First-principles data

At the r2SCAN level, LaCu6In6 (Immm) shows an unscreened Drude plasma energy of 5.10 eV, a minimum principal-axis bare plasma energy ħω_p,min of 4.68 eV, a lowest plasmon energy ħω_pl of 12.37 eV, a plasmonic quality factor −ε$_{1}$/ε$_{2}$ at 633 nm of 0.31, a percentage of solar radiation absorbed by an opaque slab of 34 % and a daylight transmission at 10 nm thickness of 17 %. According to r2SCAN, PdIn (#63) has an unscreened Drude plasma energy of 6.94 eV, a minimum principal-axis bare plasma energy ħω_p,min of 6.51 eV, a lowest plasmon energy ħω_pl of 11.26 eV, a plasmonic quality factor −ε$_{1}$/ε$_{2}$ at 633 nm of 1.6, a percentage of solar radiation absorbed by an opaque slab of 28 % and a daylight transmission at 10 nm thickness of 48 %. At the r2SCAN level, YPd8 (I4/mmm) shows an unscreened Drude plasma energy of 4.73 eV, a minimum principal-axis bare plasma energy ħω_p,min of 4.67 eV, a lowest plasmon energy ħω_pl of 8.70 eV, a plasmonic quality factor −ε$_{1}$/ε$_{2}$ at 633 nm of 0.48, a percentage of solar radiation absorbed by an opaque slab of 36 % and a daylight transmission at 10 nm thickness of 29 %. At the r2SCAN level, MgAu$_{5}$As (#123) shows an unscreened Drude plasma energy of 7.08 eV, a minimum principal-axis bare plasma energy ħω_p,min of 6.92 eV, a plasmonic quality factor −ε$_{1}$/ε$_{2}$ at 633 nm of 1.3, a percentage of solar radiation absorbed by an opaque slab of 24 %, a daylight transmission at 10 nm thickness of 31 % and a hyperbolic window width of 0.00 eV. According to r2SCAN, Sr2Pd6In (C2/m) has an unscreened Drude plasma energy of 3.33 eV, a minimum principal-axis bare plasma energy ħω_p,min of 3.08 eV, a plasmonic quality factor −ε$_{1}$/ε$_{2}$ at 633 nm of 0.17, a percentage of solar radiation absorbed by an opaque slab of 43 %, a daylight transmission at 10 nm thickness of 29 % and a hyperbolic window width of 0.00 eV. According to r2SCAN, CaMg$_{2}$CuAu$_{4}$ (#166) has an unscreened Drude plasma energy of 5.52 eV, a minimum principal-axis bare plasma energy ħω_p,min of 4.16 eV, a plasmonic quality factor −ε$_{1}$/ε$_{2}$ at 633 nm of 1.2, a percentage of solar radiation absorbed by an opaque slab of 27 %, a daylight transmission at 10 nm thickness of 33 % and a hyperbolic window width of 0.00 eV. According to r2SCAN, ScInAl (P-6m2) has an unscreened Drude plasma energy of 4.32 eV, a minimum principal-axis bare plasma energy ħω_p,min of 3.54 eV, a lowest plasmon energy ħω_pl of 13.68 eV, a percentage of solar radiation absorbed by an opaque slab of 43 %, a daylight transmission at 10 nm thickness of 23 % and a hyperbolic window width of 0.00 eV. At the r2SCAN level, ScHf2Ga9 (P4/mmm) shows an unscreened Drude plasma energy of 6.59 eV, a lowest plasmon energy ħω_pl of 15.07 eV, a plasmonic quality factor −ε$_{1}$/ε$_{2}$ at 633 nm of 0.22, a percentage of solar radiation absorbed by an opaque slab of 29 %, a daylight transmission at 10 nm thickness of 18 % and a hyperbolic window width of 0.00 eV. According to r2SCAN, YNi$_{2}$Ge (#62) has an unscreened Drude plasma energy of 2.37 eV, a minimum principal-axis bare plasma energy ħω_p,min of 1.74 eV, a lowest plasmon energy ħω_pl of 15.57 eV, a plasmonic quality factor −ε$_{1}$/ε$_{2}$ at 633 nm of 0.12, a percentage of solar radiation absorbed by an opaque slab of 44 % and a daylight transmission at 10 nm thickness of 24 %. At the r2SCAN level, Y$_{3}$Cu$_{7}$Al$_{2}$ (#166) shows an unscreened Drude plasma energy of 4.06 eV, a minimum principal-axis bare plasma energy ħω_p,min of 3.61 eV, a lowest plasmon energy ħω_pl of 13.71 eV, a plasmonic quality factor −ε$_{1}$/ε$_{2}$ at 633 nm of 0.75, a percentage of solar radiation absorbed by an opaque slab of 35 % and a daylight transmission at 10 nm thickness of 37 %. At the r2SCAN+rVV10 level, InSn$_{5}$Se$_{6}$ (#12) shows an unscreened Drude plasma energy of 2.83 eV, a minimum principal-axis bare plasma energy ħω_p,min of 2.66 eV, a lowest plasmon energy ħω_pl of 15.40 eV, a percentage of solar radiation absorbed by an opaque slab of 45 %, a daylight transmission at 10 nm thickness of 12 % and a hyperbolic window width of 0.00 eV. At the r2SCAN+rVV10 level, YSbTe (#139) shows an unscreened Drude plasma energy of 4.09 eV, a minimum principal-axis bare plasma energy ħω_p,min of 0.82 eV, a lowest plasmon energy ħω_pl of 16.00 eV, a percentage of solar radiation absorbed by an opaque slab of 51 %, a daylight transmission at 10 nm thickness of 47 % and a hyperbolic window width of 0.65 eV. According to r2SCAN, AgZn$_{4}$Ga (#12) has an unscreened Drude plasma energy of 8.12 eV, a minimum principal-axis bare plasma energy ħω_p,min of 7.89 eV, a lowest plasmon energy ħω_pl of 12.05 eV, a plasmonic quality factor −ε$_{1}$/ε$_{2}$ at 633 nm of 1.0, a percentage of solar radiation absorbed by an opaque slab of 20 % and a daylight transmission at 10 nm thickness of 13 %. At the r2SCAN level, Y$_{2}$RhCu (#225) shows an unscreened Drude plasma energy of 5.52 eV, a lowest plasmon energy ħω_pl of 11.71 eV, a plasmonic quality factor −ε$_{1}$/ε$_{2}$ at 633 nm of 0.24, a percentage of solar radiation absorbed by an opaque slab of 40 %, a daylight transmission at 10 nm thickness of 43 % and an average interband dielectric loss factor ε″ over the 800–2500 nm band of 20. At the r2SCAN level, NiCu$_{5}$Al$_{6}$ (#65) shows an unscreened Drude plasma energy of 5.88 eV, a minimum principal-axis bare plasma energy ħω_p,min of 5.76 eV, a lowest plasmon energy ħω_pl of 16.60 eV, a plasmonic quality factor −ε$_{1}$/ε$_{2}$ at 633 nm of 0.34, a percentage of solar radiation absorbed by an opaque slab of 31 % and a daylight transmission at 10 nm thickness of 13 %. According to r2SCAN, YSi2 (P6/mmm) has an unscreened Drude plasma energy of 7.04 eV, a minimum principal-axis bare plasma energy ħω_p,min of 5.28 eV, a lowest plasmon energy ħω_pl of 15.87 eV, a plasmonic quality factor −ε$_{1}$/ε$_{2}$ at 633 nm of 0.85, a percentage of solar radiation absorbed by an opaque slab of 30 % and a daylight transmission at 10 nm thickness of 21 %.